Computed values

hybrid DFT (HSE06) predicts that a Cd atom occupying a W lattice site in WPt2 (space group #71) (on 1 of 9 sublattice sites) has a substitution energy E_sub of 1.04 eV.